Calculated properties

| crystal | system | method | minimum C-W distance [Å] | C solute Bader net charge [e] | Δδ_n (normal expansion, relative to clean GB) [Å] |
|---|---|---|---|---|---|
| C at the Σ3 (111)[1-10] symmetric tilt grain boundary in bcc W | interstitial, 2.87 solute atoms per nm² | r2SCAN | 2.14 | -1.64 | 0.03 |